| Formula | Case | Functional | Remark | Stable charge with the Fermi level at the VBM of amorphous Al2O3 [e] | Stable charge with the Fermi level at the CBM of amorphous Al2O3 [e] |
|---|---|---|---|---|---|
| an O vacancy near the interface of amorphous Al2O3 on amorphous SiO2 | 1.7 Å into the amorphous SiO2 from interface 1, at a site bonded to 2 Si | HSE06 hybrid DFT | one site in one model; shallow levels aren't counted | 2 | 0.00 |